formula	system	functional	remark	standard Gibbs energy change at 25 °C [kJ/mol]
aqueous conversion of [RuO(SO4)(H2O)4] (octahedral, triplet, ligand bound by 1 sulfuryl O) to [Ru(SO4)(OH)2(H2O)3] (octahedral, singlet, ligand bound by 1 sulfuryl O)	balanced by liquid water; ligand, in any protonation state: sulfate	LC-ωPBE-D3(BJ)/SMD//B3LYP-D4 with no outer waters	not checked against measurements	33.4
the aqueous conversion of [MoO2(C2HO4)(C2H2O4)(C2O4)]⁻ (distorted octahedral, singlet, ligand bound by 4 carboxyl O, protonated at carboxyl O ×3) to [MoO2(C2HO4)3]⁻ (octahedral, singlet, ligand bound by 4 carboxyl O, protonated at carboxyl O ×3)	balanced by liquid water; ligand, in any protonation state: oxalate	LC-ωPBE-D3(BJ)/SMD//B3LYP-D4 with no outer waters	not checked against measurements	-2.1
the aqueous conversion of [Ce(C7H4O3)(H2O)6]⁺ (square antiprismatic, doublet, ligand bound by 1 carboxyl O and 1 phenolic O) to [Ce(C7H4O3)(H2O)7]⁺ (capped square antiprismatic, doublet, ligand bound by 1 carboxyl O and 1 phenolic O)	balanced by liquid water; ligand, in any protonation state: salicylate	ωB97M-V/SMD//B3LYP-D4 with no outer waters	not checked against measurements	5.6
aqueous conversion of [Ti(C6H4O2)2(OH)2]²⁻ (distorted octahedral, singlet, ligand bound by 4 phenolic O) to [Ti(C6H4O2)(C6H5O2)(OH)3]²⁻ (octahedral, singlet, ligand bound by 3 phenolic O, protonated at phenolic O)	balanced by liquid water; ligand, in any protonation state: catecholate	PBE0-D3(BJ)/SMD//B3LYP-D4 with no outer waters	not checked against measurements	32.6
the aqueous conversion of [Fe(C4H4O6)(OH)(H2O)3]⁻ (distorted trigonal bipyramidal, quintet, ligand bound by 1 carboxyl O, protonated at alcohol O ×2) to [Fe(C4H3O6)(H2O)3]⁻ (octahedral, quintet, ligand bound by 1 alcohol O, 1 alcohol OH and 1 carboxyl O, protonated at coordinated alcohol O)	balanced by liquid water; ligand, in any protonation state: L-tartrate	r2SCAN-D4/SMD//B3LYP-D4 with no outer waters	not checked against measurements	7.8
aqueous conversion of [VO(HPO4)(H2O)4] (distorted octahedral, doublet, ligand bound by 1 phosphoryl O, protonated at phosphoryl O) to [VO(HPO4)(H2O)2] (square pyramidal, doublet, ligand bound by 2 phosphoryl O, protonated at phosphoryl O)	balanced by liquid water; ligand, in any protonation state: phosphate	PBE0-D3(BJ)/SMD//B3LYP-D4 with no outer waters	not checked against measurements	-10.2
the aqueous conversion of [Cu(NH3)5(H2O)]³⁺ (octahedral, triplet) to [Cu(NH3)5(H2O)]³⁺ (octahedral, singlet)	-	LC-ωPBE-D3(BJ)/SMD//B3LYP-D4 with no outer waters	not checked against measurements	0.2
the aqueous conversion of [Fe(C6H12NO4)(H2O)2]²⁺ (distorted octahedral, sextet, ligand bound by 2 alcohol OH, 1 amine N and 1 carboxyl O, protonated at coordinated alcohol O ×2) to [Fe(C6H13NO4)(OH)(H2O)4]²⁺ (octahedral, sextet, ligand bound by 1 carboxyl O, protonated at alcohol O ×2 and amine N)	balanced by liquid water; ligand, in any protonation state: bicinate	LC-ωPBE-D3(BJ)/SMD//B3LYP-D4 with no outer waters	not checked against measurements	20.2
the aqueous conversion of [Zr(C3H7NO2)(OH)4(H2O)] (distorted octahedral, singlet, ligand bound by 1 carboxyl O, protonated at amine N) to [Zr(C3H6NO2)(OH)3(H2O)] (octahedral, singlet, ligand bound by 1 amine N and 1 carboxyl O)	balanced by liquid water; ligand, in any protonation state: β-alaninate	r2SCAN-D4/SMD//B3LYP-D4 with no outer waters	not checked against measurements	-0.1
the aqueous conversion of [MnBr(H2O)5]⁺ (octahedral, sextet) to [MnBr(H2O)6]⁺ (pentagonal bipyramidal, sextet)	balanced by liquid water	LC-ωPBE-D3(BJ)/SMD//B3LYP-D4 with no outer waters	not checked against measurements	35.9
aqueous conversion of [TiO(C3H3O4)(H2O)3]⁺ (distorted octahedral, singlet, ligand bound by 2 carboxyl O, protonated at carboxyl O) to [Ti(C3H2O4)(OH)(H2O)3]⁺ (octahedral, singlet, ligand bound by 2 carboxyl O)	balanced by liquid water; ligand, in any protonation state: malonate	ωB97M-V/SMD//B3LYP-D4 with no outer waters	not checked against measurements	8.9
aqueous conversion of [Zr(C6H5O7)(H2O)5]⁺ (square antiprismatic, singlet, ligand bound by 1 alcohol O and 2 carboxyl O, protonated at carboxyl O) to [Zr(C6H6O7)(OH)(H2O)4]⁺ (pentagonal bipyramidal, singlet, ligand bound by 1 alcohol O and 1 carboxyl O, protonated at carboxyl O ×2)	balanced by liquid water; ligand, in any protonation state: citrate	PBE0-D3(BJ)/SMD//B3LYP-D4 with no outer waters	not checked against measurements	5.8